Computed values

formula  symmetry  system  functional  result
hexagonal NbBeB  P-6m2, no. 187  -  PBEsol, quasi-harmonic to first order  average linear thermal expansion coefficient at 300 K (PBEsol) 5.3 ppm/K; PBEsol mean coefficient of linear thermal expansion (CLTE) between 300 and 1000 K 7.0 ppm/K; average Grüneisen parameter at 300 K (PBEsol) 1.38; PBEsol thermal pressure coefficient at 300 K 3.71 MPa/K
triclinic Ba<sub>3</sub>Sr<sub>2</sub>Ge<sub>3</sub>  P1, no. 1  -  r²SCAN  enthalpy of formation -0.63 eV atom⁻¹
orthorhombic ZrZnInAl  Pmmm, no. 47  -  r²SCAN  net magnetic moment μ 0.00 Bohr magnetons per atom
hexagonal ThPtGe  P-6m2, no. 187  -  GGA-PBEsol  net magnetic moment μ 0.00 Bohr magnetons per atom
monoclinic Mg<sub>2</sub>C<sub>2</sub>AsN<sub>3</sub>  C2, no. 5  -  optB86b-vdW  net magnetic moment μ 0.00 Bohr magnetons per atom
monoclinic Na<sub>5</sub>LiB<sub>6</sub>O<sub>12</sub>  C2, no. 5  element: Li  a learned potential, harmonic, on a structure that the potential relaxed and DFT didn't  minimum optical mode frequency at Γ from a machine-learning force field (MLFF, imaginary modes negative) 63 cm⁻¹; highest Γ-point phonon frequency without LO-TO splitting (machine-learning potential) 1606 cm⁻¹; phonon ω<sub>min</sub> over cell-doubling q (ML potential, < 0 if imaginary) 41 cm⁻¹; wavenumber of the largest imaginary mode from a machine-learned force field (written as negative, 0 if absent) 0 cm⁻¹; maximum phonon frequency (machine-learning potential) 1612 cm⁻¹; average phonon frequency from a machine-learning interatomic potential 539 cm⁻¹
rhombohedral Ge<sub>3</sub>(BO<sub>3</sub>)<sub>2</sub>  R-3c, no. 167  -  r2SCAN+rVV10  computed E<sub>gap</sub> 3.49 eV
trigonal Bi<sub>2</sub>Sn<sub>2</sub>Te<sub>5</sub>  P-3m1, no. 164  -  HSE  computed E<sub>gap</sub> 0.70 eV